| formula | system | functional | remark | log10 of the reactive sticking coefficient at 300 °C, neglecting site blocking by the layer |
|---|---|---|---|---|
| reaction MoO2(acac)2* → MoO(acac)2* + O* on Mo(321) precovered with 5.4 CH3 per nm² | 1.67 nm² cell, acac: acetylacetonate | harmonic transition-state theory on rev-vdW-DF2 | this method missed its lab check on clean surfaces' barriers; the barrier may be far too high, as the path may not begin at the reactant's lowest pose; the layer rearranges into a higher form than its reference, and a lower one may exist; the search may have missed a lower arrangement of the layer; may be too fast, as any rise to the separated fragments isn't counted | 0.0 |
| reaction Ir(MeCp)(cod)* → Ir(cyclo[C(CH2)CHCHCHCH])(cod)* + H* on Ir(211) precovered with 7.7 O per nm² | 1.82 nm² cell, cod: 1,5-cyclooctadiene | harmonic transition-state theory on r2SCAN+rVV10//rev-vdW-DF2 | the same calculation in rev-vdW-DF2 missed its lab check on clean surfaces' barriers; may be too fast, as any rise to the separated fragments isn't counted | 0.0 |
| dissociation step *RhCl(CO)2 → *RhCl(CO) + *CO on Cl/Rh(211) with 5.6 Cl atoms per nm² already on the surface | supercell area of 1.07 nm² | harmonic transition-state theory on optB88-vdW//rev-vdW-DF2 | the same calculation in rev-vdW-DF2 missed its lab check on clean surfaces' barriers; the layer rearranges into a higher form than its reference, and a lower one may exist; any barrier to entering the layer is left out; may be too fast, as any rise to the separated fragments isn't counted | 0.0 |
| H loss from Si3H8* to form SiH3SiHSiH3* and H* on the Si-terminated (111) facet of C54-type TiSi2 already bearing 15.4 F adatoms per nm² | supercell area of 1.36 nm² | harmonic transition-state theory on optB88-vdW//rev-vdW-DF2 | the same calculation in rev-vdW-DF2 missed its lab check on clean surfaces' barriers; the layer has a lower arrangement that the search missed; the surface itself rearranges; counts from the reactant's rearranged layer; the top may be too high, as its layer is in a higher form than the reactant's; may include a further rebuilding of the surface | -20.7 |
| the reaction RuCl4* → RuCl3* + Cl* on Ru(0001) precovered with 4.9 C2H5 per nm² | 1.02 nm² cell | harmonic transition-state theory on rev-vdW-DF2 | this method missed its lab check on clean surfaces' barriers; the layer has a lower arrangement that the search missed; the barrier may be too high, as the path starts above the reactants' lowest state; the layer rearranges into a higher form than its reference, and a lower one may exist; the search may have missed a lower arrangement of the layer; any barrier to entering the layer is left out; may be too fast, as any rise to the separated fragments isn't counted | 0.0 |
| SiH2I2* dissociation into SiHI2* and H* on Si-terminated NbSi2(10-12) with 9.1 preadsorbed Cl atoms per nm² | supercell area of 1.53 nm² | harmonic transition-state theory on r2SCAN+rVV10//rev-vdW-DF2 | the same calculation in rev-vdW-DF2 missed its lab check on clean surfaces' barriers; the layer has a lower arrangement that the search missed; the surface itself rearranges; counts from the reactant's rearranged layer; the top may be too high, as its layer is in a higher form than the reactant's; the search may have missed a lower arrangement of the layer; may include a further rebuilding of the surface | -18.4 |